First-principles data

Within r²SCAN, monoclinic Ba₂MoWO₈ in P2/c ((2,2) superlattice) is found to have a formation energy per atom of -2.8 eV atom⁻¹.
Within mBEEF, eta-AuSn₄ in Ccce (remark: doubtful: it includes the strain energy of another functional's geometry) is found to have a formation energy per atom of -0.1 eV atom⁻¹. Experiment gives AuSn4 (η, PtSn4 type, Aea2) a formation enthalpy of -39.5 kJ/mol.
Within r²SCAN, Hf2Zr2CuZnGa2 in R-3m (2 + 2 superlattice) is found to have a formation energy per atom of -0.3 eV atom⁻¹.
Within HSE06, monoclinic BaPbZn₂Sb₂F₂ in P2₁/m ((2,2) superlattice) (remark: doubtful: it includes the strain energy of another functional's geometry) is found to have a formation energy per atom of -1.4 eV atom⁻¹.